| compound | symmetry | case | method | calculated widest gap near the Fermi level [eV] | calculated gap between filled and empty levels [eV] | net spin moment of the cell [μB] | largest spin moment on one atom [μB] |
|---|---|---|---|---|---|---|---|
| Ca<sub>2</sub>ZrO<sub>4</sub> | Pbam | H<sub>O</sub> defect (5-fold site), 1 out of 16 | HSE06 | 4.270 | 0.922 | 1 | 0.232 |